| crystal | space group | case | functional | remark | result |
|---|---|---|---|---|---|
| the aqueous cleavage of the Nb-O bond of NbO(OH)2-ONbO(OH)2 (a cluster model of Nb2O5) by acid hydrolysis with H3O⁺ | - | 3 further explicit waters, etchant at 1 mol/L, hydrolysis | PBE0-D3(BJ)/SMD//B3LYP-D4 | this method missed its lab check; rough, as its top isn't a saddle; the metal has fewer neighbors than in many solids, so may react far more easily than its film; the metal may hold too few waters; ωB97M-V's barriers on metals are below measured ones; forms with a further bridge, which can be much lower, were left out | Gibbs free energy barrier at 25 °C (largest rise from the reactants or any preceding minimum) 44.2 kJ mol⁻¹; per-bond log10 TST rate (rate in s⁻¹) for 1 M etchant at T = 25 °C 5.0 |
| fcc Al | - | substitutional Mn | DFT-PBEsol | it may have changed its form; this method missed its lab check | change in defect formation energy at -2% biaxial strain in the (111) plane -120 meV |
| tetragonal WSi2 | I4/mmm | r2SCAN structure | LAK + Boltzmann transport with a constant mean free path | the same calculation in r2SCAN missed its lab check | low-field ordinary Hall constant at 295 K for a field applied along the a direction (positive if hole-like) -12.1 ×10⁻¹⁰ m³/C; R_H (ordinary, B → 0, B ∥ c, T = 295 K, negative if electron-like) 32.9 ×10⁻¹⁰ m³/C; direction-averaged ordinary low-field Hall coefficient R_H at 295 K (negative for electrons) 2.91 ×10⁻¹⁰ m³/C |
| clean (110) surface of molybdenum | - | reaction RuO4 → Ru* + O* + O* + O* + O*, 1.12 nm² cell | RPBE//r2SCAN+rVV10 | not checked against measurements | ΔE_rxn (separated reactants → adsorbed products, surface annealed) -10.92 eV |
| monoclinic (P21/c) Hf0.5Zr0.5O2 with Si on 6.25% of the cation sites | - | clamped to the polar phase's (111) plane at -3% biaxial strain, in its own lowest orientation, one quasi-random Hf15Zr15Si2O64 cell | r2SCAN+rVV10 | the monoclinic phase is strongly distorted | Bader charge of Si (average) 3.31 e; Bader charge of Hf (average) 2.72 e; Bader charge of Zr (average) 2.69 e; Bader charge of O (average) -1.37 e |
| bixbyite Y2O3 | - | N substitutional on O | DFT-r2SCAN | the spin is unsure | on-site magnetic moment of N in the 0 charge state, integrated over the PAW sphere 0.53 μB |
| non-crystalline Ga2O3 | - | O atom (bonded to 3 Ga; 3.64 Å from the defect) at interstitial H (charge +1; as a hydroxyl; nearest metals Ga at 2.2 Å, Ga at 2.3 Å, Ga at 2.6 Å, Ga at 2.9 Å and Ga at 2.9 Å) | DFT-r2SCAN | not checked against measurements; a learned potential made the glass; includes a lasting rearrangement of the glass; without the cell's charged background, about 0.2 eV higher per unit of positive charge; with the core hole its sign may differ | O 1s BE shift (initial state only) vs. mean O BE of the defect-free film 0.63 eV; ΔE_B(O 1s, initial state) with respect to the same site in the defect-free cell 0.56 eV |
| aqueous-phase reaction between CH3C(O)OOH and Si(GeH3)2(SiH3)(SiH2OH) forming CH3COOH and Si(GeH3)2(SiH3)(OSiH2OH) | - | undissociated molecules at 1 mol/L in pure water, no explicit solvent | r2SCAN-D4/SMD//B3LYP-D4 | checked against only a few measurements | Gibbs free energy change for the reaction at 25 °C -482.8 kJ mol⁻¹ |
| β-Si3N4 | - | Si vacancy, net spin 1 μB at charge -3 and 0 μB at charge -4 | DFT-HSE06 | an unsure charge correction; such energies were too low in their lab check | vertical emission energy for radiative electron capture at charge state -3 1.53 eV; vertical photoionization energy for electron emission from charge state -4 3.18 eV; vertical photoluminescence energy for hole capture at charge -4 2.58 eV; vertical valence-band-to-defect transition energy, initial charge -3 4.24 eV |
| perovskite-type CaTiO3 with 2 Y on the Ti sublattice and 1 vacancy on the O sublattice per 8 formula units | - | lowest arrangement found, stress-free, space group P1 | r2SCAN+rVV10 | not checked against measurements | O contribution to the valence band maximum 0.94; titanium character of the conduction-band-edge states 0.85; oxygen character of the conduction-band-edge states 0.10 |
| atokite (Pd3Sn) | - | r2SCAN structure | LAK + Boltzmann transport with a constant mean free path | the same calculation in r2SCAN missed its lab check | apparent carrier density 1/(e·abs(⟨R_H⟩)) at 295 K 0.202 ×10²² cm⁻³; ratio of Hall mobility to mean free path (in nm) at 295 K 8.54 cm²/(V s) |
| gas-phase dissociation AlCl3(thf) → AlCl2(thf) + Cl | - | thf: tetrahydrofuran | r2SCAN-D4//ωB97X-D3(BJ) | not checked against measurements | bond dissociation energy at 0 K 5.28 eV |
| 2×1-reconstructed Ge(001), otherwise Cl-terminated | - | reaction SiH4(g) → SiH3* + H* (dissociative adsorption) at the two atoms of one dimer (bare Ge and bare Ge), 2.56 nm² cell | transition-state theory on HSE06-D3(BJ)//r2SCAN+rVV10 with a ωB97M-V cluster correction | r2SCAN+rVV10 missed its lab check on barriers; the adsorbed state is at another site | log k (base 10, s⁻¹) referenced to the adsorbed state, T = 300 °C 5.7; log k (base 10, s⁻¹) referenced to the adsorbed state, T = 400 °C 6.9; log k (base 10, s⁻¹) referenced to the adsorbed state, T = 500 °C 7.8 |
| polar Pca2₁ phase of ZrO2 with 3.12 cat.% Ca and compensating vacancies on 1.56% of O sites | - | clamped to the polar phase's (001) plane at -1% biaxial strain, in its own lowest orientation, one quasi-random Zr31CaO63 cell | r2SCAN+rVV10 | not checked against measurements | energy relative to the polar orthorhombic Pca2_1 film 0.0 meV per formula unit |
| CH3OH/Ir(211) adsorption system | - | - | detailed balance with unit sticking on optB88-vdW//rev-vdW-DF2 | the same calculation in rev-vdW-DF2 missed its lab check on binding energies | log10 k_des (s⁻¹) at 200 °C 6.9; log10 k_des (s⁻¹) at 300 °C 8.4; log10 k_des (s⁻¹) at 400 °C 9.5 |
| amorphous In-Zn-O with In:Zn = 5:1 | - | O atom (bonded to 3 In; 2.65 Å from the defect) at interstitial H (charge +1; as a hydroxyl; nearest metals In at 2.6 Å, In at 2.7 Å, In at 2.9 Å, In at 3.0 Å and In at 3.2 Å) | HSE06 on r2SCAN geometries | such values missed their lab check; a learned potential made the glass | ¹⁷O C_Q 5.43 MHz |
| neutral Be atom interacting with a neutral Bi atom in vacuum | - | lowest electronic state found, spin-unrestricted | scalar-relativistic r2SCAN | - | number of excess majority-spin electrons at a distance of 0.15 Å 1; number of excess majority-spin electrons at a distance of 0.2 Å 1; number of excess majority-spin electrons at a distance of 0.25 Å 1; number of excess majority-spin electrons at a distance of 0.3 Å 1; number of excess majority-spin electrons at a distance of 0.35 Å 1; number of excess majority-spin electrons at a distance of 0.4 Å 1 |
| Cu | Fm-3m | foreign Mn atom on the (111) crystal face, unreconstructed, with the B step (close-packed, with a triangular microfacet), on the vicinal (332) surface with terraces 11.7 Å wide, one Mn per 7.6 Å of step, with Mn in place of a top-layer Cu atom at the step's foot | DFT-PBEsol | - | local magnetic moment on Mn 3.5 μB |
| interstitial H near the interface of nitrided SiO2 on 4H-SiC(11-20) | - | 1.5 Å into the 4H-SiC from interface 2, bonded to 1 N at charge +1, bonded to 2 Si at charge -1 | DFT-HSE06 | one site in one model; its depth differs with its charge; this method missed its lab check; includes rebonding | configuration-coordinate difference ΔQ between the +1 and -1 charge states 3.2 amu^½ Å |
| gas-phase reaction Nb(NMe2)5 → NbH(NMe2)4 + MeN=CH2 | - | - | transition-state theory on CCSD(T)//PBE0-D3(BJ) | not checked against measurements; the saddle lies below the separated products | log10 of the high-pressure-limit rate constant in s⁻¹ at 200 °C -3.0; log10 of the high-pressure-limit rate constant in s⁻¹ at 300 °C -0.2; log10 of the high-pressure-limit rate constant in s⁻¹ at 400 °C 1.8 |
| N-for-O substitution in the Ru(0001)/a-SiO2/Ru(0001) stack (excess O: 1.1 nm⁻²) | - | 9.7 Å from the electrode's outer plane at interface 1, in the amorphous SiO2, at a site bonded to 2 Si, 10.5×10¹³ per cm² | DFT-r2SCAN | one site in one model; includes a wider rearrangement of the stack; a lone defect's would differ; not checked against measurements | formation energy with E_F at the electrode Fermi level, relative to N2 and O2 molecules 4.89 eV |
| elementary step AlCl2F* → AlCl2* + F* at the Al/Rh-terminated (110) surface of RhAl | - | - | RPBE//rev-vdW-DF2 | - | activation energy from the adsorbed reactant 0.63 eV; transition-state energy referenced to the vapor-phase reactant -0.52 eV |
| pristine W(110) after an uptake of 4.7 Cl atoms nm⁻² | - | recoil ejection of WCl from the surface, kick along the outward normal to the group WCl as a whole with ligands that it shared with its neighbours, which has 10 W-W, 1 W-Cl and 2 Cl-W bonds to the surface and whose W lies 1.83 Å below the highest atom, 0.85 nm² cell at 0 K, one trajectory after a recoil of 13.84 eV | r2SCAN molecular dynamics | - | peak restoring force F_max on WCl 5.64 eV/Å; Δz of WCl at F_max 0.800 angstrom; polar emission angle of WCl on clearing the surface 27 degrees; E_∥ of WCl as it clears the surface 0.21 eV; kinetic energy of the WCl group about its centre of mass as it comes free 0.75 eV; kinetic energy E_k of the slab as the WCl comes free of the surface 1.25 eV |
| MFM capacitor at V = 0 (film: Pca21 Hf0.5Zr0.5O2 (001), both electrodes: W (110)) | - | 8 cation planes thick, ordered alloy, bcc W strained to fit the film, abrupt single-domain model, polarization counted from cubic fluorite, with 1 O added for each outermost cation at its top interface, polarized away from the top interface | RPBE on r2SCAN+rVV10 geometries | the same calculation in HSE06 missed its lab check | electron barrier height for polarization directed away from the interface 1.87 eV; electron barrier height for polarization directed toward the interface 1.71 eV; E_F − E_V at the interface that the polarisation points away from 2.29 eV; E_F − E_V at the interface that the polarisation points towards 2.46 eV |
| amorphous HfO2 with 6.7 OH per nm² | - | reaction O-H* + HfCp2Me2 → O-Hf(C5H5)2Me* + CH4 (HfCp2Me2 = bis(cyclopentadienyl)dimethylhafnium) at a full inhibitor layer of butanethiol (bound by BuSH + OH* → C4H9S* + H2O; 3.3 per nm²), 1.19 nm² cell | r2SCAN+rVV10 | not checked against measurements; a surface atom is drawn up, over an unknown barrier; one patch of a glass that a learned potential made | reaction energy before product desorption, relative to the separated reactants -0.43 eV |
| cubic diamond (C) | - | substitutional Os, net spin 0 μB at charge 0 and 1 μB at charge -1 | DFT-r2SCAN | one charge would lose its carrier to a band | configuration-coordinate difference ΔQ between the q = 0 and q = -1 equilibrium geometries 1.69 amu^½ Å; largest atomic displacement between the 0 and -1 charge states 0.12 angstrom |
| rutile TiO2 with 3 Hf for Ti in 8 formula units | - | one quasi-random cell, stress-free, space group Imm2, the ideal rutile cell's axes a ≤ b | DFT-PBEsol | the same calculation in PBEsol on the r2SCAN+rVV10 structure missed its lab check | optical dielectric constant along the a axis 5.88; ion-clamped dielectric constant along b 5.88; cc component of the high-frequency dielectric tensor ε_∞ 6.97 |
| lone cobalt adatom on bare cubic-phase TaN(100) with a distorted structure | - | unreacted with the surface | RPBE | the same calculation in r2SCAN+rVV10 missed its lab check; a soft, vacancy-free slab, unlike the real crystal | energy required to remove the adatom from the surface to vacuum as a free atom 2.51 eV |
| the aqueous reaction HCl + Ge(OH)3(OGeF3) → GeF3Cl + Ge(OH)4 | - | undissociated molecules at 1 mol/L in pure water, no explicit solvent | LC-ωPBE-D3(BJ)/SMD//B3LYP-D4 | checked against only a few measurements | Gibbs free energy change for the reaction at 25 °C -19.0 kJ mol⁻¹ |
| Al3Sc | Pm-3m | hop of a host Sc atom into an adjacent Sc vacancy, 4.09 Å jump with fractional vector 1, 0, 0 | r2SCAN + a wind-force scattering model | this method missed its lab check; may depend on the cell's size; another atom leaves its site on the way; its sign is often wrong in transition metals | electromigration wind-force coefficient K, Z*_wind × ρ, with j parallel to the jump vector (negative = force in the direction of electron flow) -281 μΩ cm |
| K on Ti's site in amorphous Ti42C17N41 | - | mean over sites | RPBE on r2SCAN geometries | not checked against measurements; a learned potential made the glass | energy of substitution with K and Ti chemical potentials taken from the bulk elements 5.29 eV |
| gas-phase reaction TeF2 + NH3 → TeF(NH2) + HF | - | - | ωB97M(2)//PBE0-D3(BJ) | not checked against measurements; the barrier from the reactants' complex may be much higher | enthalpy of activation at 298 K (one step, relative to separated reactants) 65.4 kJ mol⁻¹ |